First-principles data

Calculations on Co3 Pt1 Si4 (R3, rhombohedral) with PET-OMAD-S (machine-learned potential) yield a single-crystal elastic constant C44 of 78.49 GPa, a Hill-averaged Poisson ratio of 0.335, a longitudinal sound velocity v$_l$ (polycrystalline) of 6.158 km/s, a shear sound speed (polycrystalline) of 3.066 km/s and a Debye temperature from elastic constants of 454.6 K.
Calculations on Cd3 Hg2 Te7 Zn2 (R3m, rhombohedral) with PET-OMat-S (machine-learned potential) yield a single-crystal elastic constant C44 of 13.53 GPa, a Hill-averaged Poisson ratio of 0.314, a longitudinal sound velocity v$_l$ (polycrystalline) of 3.036 km/s, a shear sound speed (polycrystalline) of 1.581 km/s and a Debye temperature from elastic constants of 161.8 K.
With PET-MAD-S 1.6 (machine-learned potential), we obtain for Bi1 Ge2 Sr1 (P4/mmm, tetragonal) a single-crystal elastic constant C44 of 30.85 GPa, a Hill-averaged Poisson ratio of 0.314, a longitudinal sound velocity v$_l$ (polycrystalline) of 3.254 km/s, a shear sound speed (polycrystalline) of 1.693 km/s and a Debye temperature from elastic constants of 191.6 K.
With PET-OMat-S (machine-learned potential), we obtain for CaCo3SnGe (P-6m2) a single-crystal elastic constant C44 of 74.63 GPa, a Hill-averaged Poisson ratio of 0.271, a longitudinal sound velocity v$_l$ (polycrystalline) of 5.197 km/s, a shear sound speed (polycrystalline) of 2.915 km/s and a Debye temperature from elastic constants of 380.2 K.
With PET-OMat-S (machine-learned potential), we obtain for As2 Ga2 In1 Sb1 (P3m1, trigonal) a single-crystal elastic constant C44 of 26.11 GPa, a Hill-averaged Poisson ratio of 0.270, an empirically predicted hardness H$_V$ of 3.815 GPa, a longitudinal sound velocity v$_l$ (polycrystalline) of 3.918 km/s, a shear sound speed (polycrystalline) of 2.201 km/s and a Debye temperature from elastic constants of 240.4 K.
With PBEsol, we obtain for Ag2PbCdCl6 (R3) a single-crystal elastic constant C44 of 8.26 GPa, an ω$_{max}$(Γ) of the simulation cell of 243.2 cm^-1, a Hill-averaged Poisson ratio of 0.421, a longitudinal sound velocity v$_l$ (polycrystalline) of 3.266 km/s, a shear sound speed (polycrystalline) of 1.207 km/s and a Debye temperature from elastic constants of 139.6 K.
Calculations on GaAl4N2As3 (R3m) with PET-OMat-S (machine-learned potential) yield a single-crystal elastic constant C44 of 34.14 GPa, a Hill-averaged Poisson ratio of 0.318, an empirically predicted hardness H$_V$ of 5.322 GPa, a longitudinal sound velocity v$_l$ (polycrystalline) of 5.749 km/s, a shear sound speed (polycrystalline) of 2.973 km/s and a Debye temperature from elastic constants of 378.6 K.
Calculations on C4 Mo1 Ti3 (I4/mmm, tetragonal) with PET-MAD-S 1.6 (machine-learned potential) yield a single-crystal elastic constant C44 of 131.1 GPa, a Hill-averaged Poisson ratio of 0.240, a longitudinal sound velocity v$_l$ (polycrystalline) of 9.016 km/s, a shear sound speed (polycrystalline) of 5.272 km/s and a Debye temperature from elastic constants of 803.2 K.
With PET-OMAD-S (machine-learned potential), we obtain for C4 Nb3 Si2 Ti3 (P3m1, trigonal) a single-crystal elastic constant C44 of 163.9 GPa, a Hill-averaged Poisson ratio of 0.247, a longitudinal sound velocity v$_l$ (polycrystalline) of 7.708 km/s, a shear sound speed (polycrystalline) of 4.465 km/s and a Debye temperature from elastic constants of 639.0 K.
Calculations on Cu2 Mg1 Si2 Sr1 (P$\bar{3}$m1, trigonal) with PET-OMat-S (machine-learned potential) yield a single-crystal elastic constant C44 of 35.67 GPa, a Hill-averaged Poisson ratio of 0.235, a longitudinal sound velocity v$_l$ (polycrystalline) of 5.377 km/s, a shear sound speed (polycrystalline) of 3.165 km/s and a Debye temperature from elastic constants of 394.8 K.
With PET-OMat-S (machine-learned potential), we obtain for Cl1 Co1 O6 Sr1 (P312, trigonal) a single-crystal elastic constant C44 of 37.44 GPa, a Hill-averaged Poisson ratio of 0.302, a longitudinal sound velocity v$_l$ (polycrystalline) of 6.473 km/s, a shear sound speed (polycrystalline) of 3.446 km/s and a Debye temperature from elastic constants of 500.6 K.
With PET-OMat-S (machine-learned potential), we obtain for Pb2CdSSe2 (P-3m1) a single-crystal elastic constant C44 of 23.76 GPa, a Hill-averaged Poisson ratio of 0.332, a longitudinal sound velocity v$_l$ (polycrystalline) of 3.251 km/s, a shear sound speed (polycrystalline) of 1.629 km/s and a Debye temperature from elastic constants of 181.7 K.
Calculations on Ag1 Au1 In1 Zn1 (F$\bar{4}$3m, cubic) with HSE12 yield a single-crystal elastic constant C44 of 36.54 GPa and a Hill-averaged Poisson ratio of 0.430.
With rVV10, we obtain for Y2SiBr2 (R-3m) a single-crystal elastic constant C44 of 11.64 GPa and a Hill-averaged Poisson ratio of 0.264.
Calculations on Cd2 Ga1 Na1 Se4 (I$\bar{4}$, tetragonal) with PET-OMat-S (machine-learned potential) yield a single-crystal elastic constant C44 of 15.43 GPa, a Hill-averaged Poisson ratio of 0.347, a longitudinal sound velocity v$_l$ (polycrystalline) of 3.485 km/s, a shear sound speed (polycrystalline) of 1.685 km/s and a Debye temperature from elastic constants of 183.6 K.
Calculations on Ba2 C1 N2 O1 (R$\bar{3}$m, rhombohedral) with MACE-MPA-0 (machine-learned potential) yield a single-crystal elastic constant C44 of 6.40 GPa, a Hill-averaged Poisson ratio of 0.436, a longitudinal sound velocity v$_l$ (polycrystalline) of 4.030 km/s, a shear sound speed (polycrystalline) of 1.357 km/s and a Debye temperature from elastic constants of 167.0 K.
With MACE-MPA-0 (machine-learned potential), we obtain for Ag1 Sr2 Zn1 (P4/mmm, tetragonal) a single-crystal elastic constant C44 of 16.70 GPa, a Hill-averaged Poisson ratio of 0.235, a longitudinal sound velocity v$_l$ (polycrystalline) of 3.136 km/s, a shear sound speed (polycrystalline) of 1.846 km/s and a Debye temperature from elastic constants of 194.7 K.
With PET-OMAD-S (machine-learned potential), we obtain for Ge1 La3 (I4/mmm, tetragonal) a single-crystal elastic constant C44 of 14.39 GPa and a Hill-averaged Poisson ratio of 0.320.
Calculations on As2 Au1 K5 (R$\bar{3}$m, rhombohedral) with MACE-MPA-0+D3(BJ) (machine-learned potential) yield a single-crystal elastic constant C44 of 3.92 GPa, a Hill-averaged Poisson ratio of 0.336, a longitudinal sound velocity v$_l$ (polycrystalline) of 3.009 km/s, a shear sound speed (polycrystalline) of 1.494 km/s and a Debye temperature from elastic constants of 160.5 K.
With SevenNet-l3i5 (machine-learned potential), we obtain for Al1 Pd3 (P4/mbm, tetragonal) a single-crystal elastic constant C44 of 66.48 GPa, a Hill-averaged Poisson ratio of 0.353, a longitudinal sound velocity v$_l$ (polycrystalline) of 4.904 km/s, a shear sound speed (polycrystalline) of 2.335 km/s and a Debye temperature from elastic constants of 316.4 K.
Calculations on Ga2 Hf1 La1 Pd2 (P$\bar{3}$m1, trigonal) with MACE-MPA-0 (machine-learned potential) yield a single-crystal elastic constant C44 of 28.63 GPa, a Hill-averaged Poisson ratio of 0.318, a longitudinal sound velocity v$_l$ (polycrystalline) of 3.812 km/s, a shear sound speed (polycrystalline) of 1.968 km/s and a Debye temperature from elastic constants of 240.5 K.
With PBEsol, we obtain for Al1 Cu2 Se4 Tl1 (I$\bar{4}$, tetragonal) a single-crystal elastic constant C44 of 32.30 GPa, a Hill-averaged Poisson ratio of 0.338, a longitudinal sound velocity v$_l$ (polycrystalline) of 3.950 km/s, a shear sound speed (polycrystalline) of 1.953 km/s and a Debye temperature from elastic constants of 229.1 K.
With PET-OMAD-S (machine-learned potential), we obtain for C5 Ta1 Ti4 (I4/m, tetragonal) a single-crystal elastic constant C44 of 141.1 GPa, a Hill-averaged Poisson ratio of 0.230, a longitudinal sound velocity v$_l$ (polycrystalline) of 8.255 km/s, a shear sound speed (polycrystalline) of 4.886 km/s and a Debye temperature from elastic constants of 745.5 K.
With PBEsol, we obtain for Cu1 Hf1 Mg1 Zn1 (F$\bar{4}$3m, cubic) a single-crystal elastic constant C44 of 77.76 GPa, a Drude ħω_p (rms average over x, y and z) of 5.394 eV, a directionally averaged resistivity–mean free path product of 11.44 10⁻¹⁶ Ω m², a Hill-averaged Poisson ratio of 0.279, a longitudinal sound velocity v$_l$ (polycrystalline) of 4.569 km/s and a shear sound speed (polycrystalline) of 2.531 km/s.